{"formula": "zinc blende Al0.67Sc0.33N with B on 8.33% of the cation sites", "case": "stress-free, one quasi-random Al28Sc16B4N48 cell", "xc": "HSE06 on r²SCAN+rVV10 geometries", "remark": "this method missed its lab check", "calculated energy band gap (counting any defect levels) [eV]": 2.87}
{"formula": "the 180° domain wall on (010) in polar orthorhombic (Pca21) Hf0.5Zr0.5O2", "case": "with the tetragonal pattern reversed and the polar layers in register, which is locally Pbca, cations ordered in planes that alternate along c, at -2% biaxial strain across the polar axis", "xc": "r²SCAN+rVV10", "remark": "not checked against measurements", "calculated energy band gap (of a single domain, on the supercell's k-mesh) [eV]": 4.52, "calculated energy band gap (with the walls, on the supercell's k-mesh) [eV]": 4.50, "ΔE_VBM relative to a single domain [eV]": -0.01, "ΔE_CBM (vs. single domain) [eV]": -0.03}
{"formula": "polar orthorhombic ZrO2 with Ce substituting for 6.25% of the cations", "case": "coherent with the (111) plane of the polar phase at -2% biaxial strain, in its own most stable orientation, one SQS supercell (Zr30Ce2O64)", "xc": "HSE06 on r²SCAN+rVV10 geometries", "remark": "not checked against measurements", "calculated energy band gap (counting any defect levels) [eV]": 4.06}
{"formula": "180° DW on (21-30) in wurtzite-type GaN", "case": "IDB*-type boundary kinked every 2½ cells, advancing by displacement of its kinks", "xc": "r²SCAN+rVV10", "remark": "not checked against measurements; small changes of the gap are unreliable", "calculated energy band gap (of a single domain, on the supercell's k-mesh) [eV]": 2.37, "calculated energy band gap (with the walls, on the supercell's k-mesh) [eV]": 2.38, "ΔE_VBM relative to a single domain [eV]": 0.02, "ΔE_CBM (vs. single domain) [eV]": 0.03}
{"formula": "(111) SrTiO3/BaTiO3 perovskite SL", "case": "2 and 2 cation planes in turn, stress-free, space group Cm", "xc": "PBEsol", "remark": "not checked against measurements", "calculated energy band gap [eV]": 2.11}
{"formula": "perovskite CaTiO3", "case": "(001) film clamped to the lattice of SrRuO3, space group Pmn21", "xc": "r²SCAN+rVV10", "remark": "not checked against measurements", "calculated energy band gap [eV]": 3.15}
{"formula": "Ga2Se3 monolayer in the α-In2Se3 structural family", "case": "biaxial strain ε = +1%, relaxation started from a polar configuration, tetrahedrally coordinated metal below and octahedrally coordinated metal above", "xc": "PBEsol with spin-orbit coupling", "remark": "not checked against measurements", "calculated energy band gap [eV]": 0.94}
{"formula": "wurtzite Ga0.75Sc0.25N alloyed with B at 16.7% of the cation sites", "case": "fully relaxed Ga28Sc12B8N48 supercell, one special quasi-random structure", "xc": "LDA", "remark": "the same calculation in HSE06 missed its lab check", "calculated energy band gap (counting any defect levels) [eV]": 2.31}
{"formula": "WSSe/MoSe2 bilayer (AbA CaC stacking, top layer ordered Se-W-S from the interface outward)", "case": "stacking written from the bottom layer up, anion sites capitalized, lattice mismatch fully accommodated by strain", "xc": "rev-vdW-DF2", "remark": "not checked against measurements", "calculated energy band gap [eV]": 1.20}
{"formula": "4-layer stack of H-MoTe2 in AbA BcB CaC AcA stacking", "case": "stacking notation starts at the bottom, capitals mark anions", "xc": "optB86b-vdW", "remark": "not checked against measurements", "calculated energy band gap [eV]": 0.83}
{"formula": "In-doped, O-deficient anatase TiO2 (2 In_Ti + 1 V_O in 8 f.u.)", "case": "most stable arrangement identified, P1 cell fully relaxed at 0 GPa", "xc": "HSE06 on r²SCAN+rVV10 geometries", "remark": "not checked against measurements; the anatase cell is probably only metastable; the anatase cell is partly reconstructed", "calculated energy band gap [eV]": 4.40}
{"formula": "wurtzite ZnO alloyed with Ca at 25% of the cation sites", "case": "(0001) film, equibiaxial strain 0%, one SQS realization, cell contents Zn36Ca12O48", "xc": "PBEsol", "remark": "the same calculation in HSE06 missed its lab check", "calculated energy band gap (counting any defect levels) [eV]": 1.43}
{"formula": "Sr4Ti3O10 in the Ruddlesden-Popper structure", "case": "(001) film at -3% biaxial strain, space group Cmce", "xc": "LDA", "remark": "not checked against measurements; the Ruddlesden-Popper cell can't hold tilts that may lower it", "calculated energy band gap [eV]": 2.29}
{"formula": "antipolar orthorhombic (Pbca) ZrO2 with Sr on 3.12% of the cation sites and compensating vacancies on 1.56% of the O sites", "case": "clamped to the polar phase's (111) plane at +2% biaxial strain, in its own lowest orientation, one quasi-random Zr31SrO63 cell", "xc": "HSE06 on r²SCAN+rVV10 geometries", "remark": "not checked against measurements", "calculated energy band gap (counting any defect levels) [eV]": 5.26}
{"formula": "wurtzite ZnO alloyed with Mg at 33.3% of the cation sites", "case": "(0001) film, equibiaxial strain -3%, one SQS realization, cell contents Zn32Mg16O48", "xc": "r²SCAN+rVV10", "remark": "the same calculation in HSE06 missed its lab check", "calculated energy band gap (counting any defect levels) [eV]": 1.99}
{"formula": "wurtzite AlN alloyed with Y at 16.7% of the cation sites", "case": "(0001) thin film, in-plane biaxial strain +2%, one Al40Y8N48 quasirandom supercell, homogeneous ferroelectric switching along the path through the planar h-BN-like configuration", "xc": "HSE06 on r²SCAN+rVV10 geometries", "calculated energy band gap (at the transition state) [eV]": 3.17}
{"formula": "tetragonal (P42/nmc) Hf0.5Zr0.5O2 with Mg on 3.12% of the cation sites, compensating vacancies on 1.56% of the O sites and uncompensated vacancies on 3.12% of the O sites", "case": "stress-free, one quasi-random Zr16Hf15MgO61 cell", "xc": "HSE06", "remark": "not checked against measurements; the tetragonal cell is distorted, and is tetragonal only on average", "calculated energy band gap (counting any defect levels) [eV]": 1.72}
{"formula": "monoclinic (P21/c) Hf0.5Zr0.5O2 with Zn on 3.12% of the cation sites and compensating vacancies on 1.56% of the O sites", "case": "clamped to the polar phase's (111) plane at -2% biaxial strain, in its own lowest orientation, one quasi-random Zr16Hf15ZnO63 cell", "xc": "HSE06 on r²SCAN+rVV10 geometries", "remark": "not checked against measurements; the monoclinic phase is strongly distorted", "calculated energy band gap (counting any defect levels) [eV]": 5.41}
{"formula": "Sc-doped layered hexagonal GaN (33.3% of cation sites, layers held flat)", "case": "in-plane lattice fixed to that of wurtzite (0001) at +3% biaxial strain, one Ga32Sc16N48 special quasirandom structure", "xc": "HSE06 on r²SCAN+rVV10 geometries", "remark": "this method missed its lab check", "calculated energy band gap (counting any defect levels) [eV]": 2.96}
{"formula": "P42/nmc tetragonal Hf0.5Zr0.5O2, La on 6.25% of cation sites, compensating O vacancies on 1.56% of O sites", "case": "coherent with the (111) plane of the polar phase at 0% biaxial strain, in its own most stable orientation, one SQS supercell (Hf15Zr15La2O63)", "xc": "HSE06 on r²SCAN+rVV10 geometries", "remark": "not checked against measurements; the tetragonal cell is distorted, and is tetragonal only on average", "calculated energy band gap (counting any defect levels) [eV]": 5.60}
{"formula": "cerium-doped tetragonal-phase Hf0.5Zr0.5O2 (P42/nmc), doping level 6.25% of cation sites", "case": "coherent with the (111) plane of the polar phase at -1% biaxial strain, in its own most stable orientation, one SQS supercell (Hf15Zr15Ce2O64)", "xc": "PBEsol", "remark": "not checked against measurements", "calculated energy band gap (counting any defect levels) [eV]": 2.46}
{"formula": "anatase TiO2 supercell of 16 formula units with 1 Ti replaced by Ga and 1 H added interstitially", "case": "most stable arrangement identified, P1 cell fully relaxed at 0 GPa", "xc": "HSE06 on r²SCAN+rVV10 geometries", "remark": "not checked against measurements", "calculated energy band gap [eV]": 3.70}
{"formula": "Eu-doped polar orthorhombic HfO2 (Pca2₁) with Eu on 6.25% of cation sites and charge-compensating vacancies on 1.56% of O sites", "case": "fully relaxed Hf30Eu2O63 supercell, one special quasi-random structure", "xc": "HSE06", "remark": "not checked against measurements; 4f levels left out", "calculated energy band gap (counting any defect levels) [eV]": 4.98}
{"formula": "wurtzite AlN with Ca on 8.33% of the cation sites and Ta on 4.17% of the cation sites", "case": "stress-free, one quasi-random Al42Ca4Ta2N48 cell", "xc": "r²SCAN+rVV10", "remark": "the same calculation in HSE06 missed its lab check", "calculated energy band gap (counting any defect levels) [eV]": 2.86}
{"formula": "La-doped monoclinic ZrO2 (P21/c) with 6.25% of cation sites doped, charge-compensating O vacancies on 1.56% of O sites and uncompensated O vacancies on a further 3.12%", "case": "fully relaxed Zr30La2O61 supercell, one special quasi-random structure", "xc": "HSE06", "remark": "not checked against measurements", "calculated energy band gap (counting any defect levels) [eV]": 1.28}
{"formula": "monoclinic (P21/c) Hf0.5Zr0.5O2 with Sm on 12.5% of the cation sites and compensating vacancies on 3.12% of the O sites", "case": "stress-free, one quasi-random Hf14Zr14Sm4O62 cell", "xc": "LDA", "remark": "not checked against measurements; 4f levels left out", "calculated energy band gap (counting any defect levels) [eV]": 3.60}
{"formula": "perovskite SrTiO3 with 4 Ca for Sr in 8 formula units", "case": "one quasi-random cell, (001) film at -3% biaxial strain, space group P42mc", "xc": "DD-PBE0 on r²SCAN+rVV10 geometries", "remark": "not checked against measurements; for one orientation of the dopants", "calculated energy band gap [eV]": 3.91}
{"formula": "monoclinic (P21/c) Hf0.5Zr0.5O2 with Sc on 6.25% of the cation sites and compensating vacancies on 1.56% of the O sites", "case": "clamped to the polar phase's (001) plane at 0% biaxial strain, in its own lowest orientation, one quasi-random Hf15Zr15Sc2O63 cell", "xc": "LDA", "remark": "not checked against measurements", "calculated energy band gap (counting any defect levels) [eV]": 3.50}
{"formula": "wurtzite Al0.67Sc0.33N in which Si replaces 2.08% of the cations and C replaces 2.08% of the anions", "case": "fully relaxed Al31Sc16SiCN47 supercell, one special quasi-random structure", "xc": "HSE06", "remark": "this method missed its lab check", "calculated energy band gap (counting any defect levels) [eV]": 3.70}
{"formula": "cerium-doped tetragonal-phase HfO2 (P42/nmc), doping level 12.5% of cation sites", "case": "coherent with the (111) plane of the polar phase at +2% biaxial strain, in its own most stable orientation, one SQS supercell (Hf28Ce4O64)", "xc": "LDA", "remark": "not checked against measurements; the tetragonal cell is distorted, and is tetragonal only on average", "calculated energy band gap (counting any defect levels) [eV]": 2.07}
{"formula": "germanium-doped tetragonal-phase ZrO2 (P42/nmc), doping level 6.25% of cation sites", "case": "coherent with the (001) plane of the polar phase at +2% biaxial strain, in its own most stable orientation, one SQS supercell (Zr30Ge2O64)", "xc": "HSE06 on r²SCAN+rVV10 geometries", "remark": "not checked against measurements; the tetragonal cell is distorted, and is tetragonal only on average", "calculated energy band gap (counting any defect levels) [eV]": 5.72}
{"formula": "Mn-doped polar orthorhombic Hf0.5Zr0.5O2 (Pca2₁) with Mn on 6.25% of cation sites and charge-compensating vacancies on 3.12% of O sites", "case": "σ = 0, Hf15Zr15Mn2O62 SQS (one configuration), homogeneous P reversal through Pbcm, O anions traversing the metal planes", "xc": "HSE06 on r²SCAN+rVV10 geometries", "calculated energy band gap (at the transition state) [eV]": 3.79}